{"compound": "scheelite-type YVO4", "space_group": "I41/a", "method": "r²SCAN+rVV10", "frequency of the lowest Γ-point optical mode [cm-1]": 154, "frequency of the highest optical mode at the Γ point (LO–TO splitting included) [cm-1]": 925, "average frequency of the IR-active modes [cm-1]": 224}
{"compound": "Br3GeRb", "space_group": "R3m", "method": "r²SCAN+rVV10", "frequency of the lowest Γ-point optical mode [cm-1]": 26, "frequency of the highest optical mode at the Γ point (LO–TO splitting included) [cm-1]": 208, "average frequency of the IR-active modes [cm-1]": 41}